Within PBEsol, hcp Ir (+3% biaxial strain in (11-20), no Poisson relaxation) (remark: doubtful) is found to have a Fermi-surface average of v_F of 4.811 10⁵ m/s.

Within PBEsol, TiVO4 in I-4m2 (P = 12 GPa) is found to have an electronic DOS in a window of about ±0.2 eV centered on the Fermi energy of 0.437 states/eV per atom, a spin polarization around the Fermi energy of 81.40 % and a maximum local spin moment of 0.606 μB.

Hg2SSe in P3m1 (-1.2% biaxial strain in the (0001) plane) was studied in MACE-MPA-0 (machine-learned potential), where its volume per atom equals 29 Å3/atom.

TaTi4C5 in I4/mmm was studied in PBE, where its unit-cell edge length a equals 3.094 Å, its lattice parameter c equals 21.79 Å, its density equals 6.887 g/cm^3, its mean nearest-neighbour (NN) spacing equals 2.151 Å, its shortest bond length from Ti to its first coordination sphere equals 2.122 Å and its longest center-to-vertex distance in the Ti coordination polyhedron equals 2.243 Å.

Within PBE, IrCuAl2 in P4/mmm is found to have a calculated band-gap energy of 0.0 eV.

Within PBE+D3(BJ), InGa3As4 in Cm (+1.6% biaxial strain in the (100) plane, other dimensions held) is found to have a ΔE vs. the undeformed cell of 5.856 meV per atom and a mean biaxial stress (tension positive) of 2.264 GPa.

Ca2FeSbO6 in P21/m ((100) biaxial strain, ε = +3%) was studied in PBE (remark: not the ground state), where its maximum local spin moment equals 3.927 μB, its ΔE vs. the undeformed cell equals 14.84 meV per atom and its mean biaxial stress (tension positive) equals 6.803 GPa.

Within SCAN, Os in P63/mmc is found to have a Fermi-surface average of v_F of 8.418 10⁵ m/s.

Within rVV10, delta′-NbN in P63/mmc (uniaxially strained by +3% along [0001]) is found to have a lowest optical phonon frequency at Γ (imaginary shown as negative) of 161.0 1/cm.

Within vdW-DF-cx, ScCu3Se3 in R-3 ((0001) biaxial strain, ε = +1.5%) is found to have a volume per atom of 19 Å3/atom.

Within r2SCAN, Ag4FeCo3O8 in R-3m is found to have a maximum local spin moment of 4.090 μB.

Within PBEsol, Li6CoSn2 in P-62m (on the lattice of Li6CoBi2) is found to have a mean nearest-neighbour (NN) spacing of 2.778 Å and an average distance from the Sn site to its 11 nearest neighbors of 2.968 Å.